When CaS3 [Aea2, No. 41] is calculated with r2SCAN+D3(BJ)-ATM, the lowest zone-centre optic mode frequency (negative when imaginary) is -48.12 1/cm.
When chalcostibite CuSbS2 is calculated with r2SCAN+D3(BJ), the lowest zone-centre optic mode frequency (negative when imaginary) is 33.30 1/cm.